Al₂Mg₆Sr (P4/mmm), neutral boron in an interstitial position, 72-atom supercell, referenced to the pure elements / DFT-PBEsol / ΔE_f 1.14 eV
PdNbTa (P4/nmm), neutral tantalum monovacancy, 24-atom supercell, referenced to the pure elements / DFT-HSE06 (remark: doubtful: it includes the strain energy of another functional's geometry) / ΔE_f 3.35 eV
SnAu₄Mg₂ (C2/m), neutral magnesium on the tin site, 42-atom supercell, referenced to the pure elements / r2SCAN+SOC (remark: doubtful: it includes the strain energy of another functional's geometry) / ΔE_f -1.35 eV
Mo₃TaSe₄Te₄ (Cm), neutral molybdenum monovacancy (site 1 of 3), 24-atom supercell, referenced to the pure elements / DFT-PBEsol (remark: doubtful: it includes the strain energy of another functional's geometry) / ΔE_f 3.54 eV
RuNiGaAl (Pmmm), neutral Ga vacancy, 32-atom cell, from the pure elements / DFT-PBEsol / ΔE_f 2.31 eV
Sr3Nb4O12 (Im-3), neutral Sr vacancy, 38-atom cell, from the pure elements / optB88-vdW (remark: doubtful: it includes the strain energy of another functional's geometry) / ΔE_f 4.58 eV
NiTiSi₄ (C2/m), neutral nickel monovacancy, 36-atom supercell, referenced to the pure elements / SevenNet-l3i5 (machine-learned potential) / ΔE_f 1.59 eV
AlCu₂Pt (P4/mmm), neutral aluminum on the platinum site, 32-atom supercell, referenced to the pure elements / DFT-r2SCAN / ΔE_f 1.53 eV
GdPd2O4 (I41/a), neutral Gd-on-Pd antisite, 28-atom cell, from the pure elements / DFT-PBEsol / ΔE_f -5.85 eV
ScCoAl5 (P4/mmm), neutral Al vacancy (12-fold site), 28-atom cell, from the pure elements / PET-OMat-S (machine-learned potential) / ΔE_f 1.71 eV
Ga₂Ag₂Se₃Po (C2), neutral polonium monovacancy, 32-atom supercell, referenced to the pure elements / DFT (LDA) (remark: doubtful: it includes the strain energy of another functional's geometry) / ΔE_f 1.28 eV
TaHf₃Se₈ (P3̄m1), neutral selenium monovacancy (site 1 of 4), 36-atom supercell, referenced to the pure elements / HSE06+D3(BJ) (remark: doubtful: it includes the strain energy of another functional's geometry) / ΔE_f 4.50 eV